Calculated properties

GGA-PBEsol gives rhombohedral NbMoCo10 [R-3] a V/N of 11.2 Å³ per atom.
r²SCAN predicts that rhombohedral Sr2PtAl [R3m] (+1.2% biaxial strain in the (0001) plane) has a V/N of 34.6 Å³ per atom.
r²SCAN predicts that Sr3WO6 [C2/m] has a formation enthalpy of -2.99 eV atom⁻¹.
HSE06 predicts that tetragonal CsRbWO4 [I-4] has a bulk modulus K of 15 GPa.
r²SCAN gives triclinic Sb4Ta2O11 [P-1] a formation enthalpy of -2.13 eV atom⁻¹.
r²SCAN gives tetragonal Sc4Rh8Zn2CdGa [I4/mmm] a V/N of 15.2 Å³ per atom.
rVV10 predicts that monoclinic SiF4 [C2/c] (+1% biaxial strain in the (001) plane) (remark: doubtful) has a hole effective mass mh* harmonically averaged over directions of 7.190 m_e.
LDA predicts that tetragonal NbWMo6 [P4/mmm] has a D(E) averaged from about 0.2 eV below to about 0.2 eV above EF of 0.537 states/eV per atom.